rev-vdW-DF2 predicts that the band of the symmetric C-H stretch of CH3 bonded to Si (3 modes per cell) at the reacting site before the step O-SiMe3* + HfCl4 → O-HfCl3* + SiMe3Cl (earlier: SiMe3(NMe2) binds at O-H and loses NMe2 as HNMe2) on α-cristobalite SiO2(101) with 4.9 single silanols per nm² (1.6 nm² cell) has an avg. bond length (stretching bonds) of 1.103 Å.